Simulation summary

When tetragonal rubidium sodium lithium sulfide Rb2NaLiS2 in P-4m2 is calculated with rMGGAC, the harmonic mean of the directional hole effective masses is 1.380 mₑ.

When rhombohedral aluminum selenide Al2Se3 in R-3c is calculated with r²SCAN (remark: without LO-TO splitting), the ω_max(Γ) is 363 cm⁻¹.

We ran GGA-PBEsol on LiK2BiCl6 in R3 and found that its lowest zone-centre optic mode frequency (negative when imaginary) is 33.18 cm⁻¹, its orientationally averaged electronic relative permittivity ε_r,∞ is 3.262, its long-wavelength refractive index n_∞ averaged over polarisation directions is 1.806 and its n_e − n_o is -0.004.

We ran MACE-MPA-0 (machine-learned potential) on tetragonal intermetallic Nb2VAu2 in I4/mmm and found that its compression modulus is 164 GPa.

When rhombohedral Hg5Se4Te in R3m is calculated with SevenNet-0 (machine-learned potential), the lowest zone-centre optic mode frequency (negative when imaginary) is 13.85 cm⁻¹.

We ran SCAN on cubic hafnium platinum silicide HfPtSi in F-43m and found that its ΔE_f is -1.28 eV atom⁻¹.

When monoclinic rubidium barium thorium sulfide Rb2BaThS4 in P2/m is calculated with GGA-PBEsol, the θ_D from the mean sound velocity is 223.3 K.

We ran r²SCAN on Na5LiCl3Br3 in P1 and found that its mean atomic volume is 30.2 A^3/atom.